DFT-r2SCAN predicts that the symmetric [010] tilt grain boundary on the (701) plane in beta-tin (remark: r2SCAN puts another bulk phase lower; may depend on the cell's size; the boundary is a wide layer) has a minimum Sn-Sn separation of 2.97 Å.